First-principles data

At the r2SCAN level, Mn3Co in I4/mmm shows an a* coordinate in CIELAB color space of -1, a b* of -3 and a CIELAB chroma C* of 3. According to r2SCAN, CaCePt4 in F-43m has a b* of 2 and a CIELAB chroma C* of 4. According to r2SCAN, Cr3AsN in I4/mcm has an a* coordinate in CIELAB color space of 0.00, a b* of 1 and a CIELAB chroma C* of 1. At the r2SCAN level, Pt12Si5 in I4/m shows a b* of 6 and a CIELAB chroma C* of 6. According to r2SCAN, tetragonal Heusler Rh2FeSb has a b* of 1. At the r2SCAN level, NdPdZn in P-62m shows a CIELAB chroma C* of 8. According to r2SCAN, BaRhGe3 in I4mm has a b* of -1. According to r2SCAN, Mn2Co4GaSi in R-3m has an a* coordinate in CIELAB color space of 1.